Computed values

| formula | system | method | remark | potential energy (relative to the slab at rest and the projectile far away) [eV] |
|---|---|---|---|---|
| Si(100)-2×1 fully covered by H-Si-Si-H dimers | one impact of a neutral 25 eV He atom, incident along the normal, on a line that passes 1.92 Å from Si 1.2 Å below the top and 0.14 Å from Si 2.5 Å below the top, slab at 0 K, at the moment of the greatest force on the projectile | r²SCAN | not checked against measurements; the pseudopotentials make the closest collision's repulsion too low; one trajectory, not a mean | 21.87 |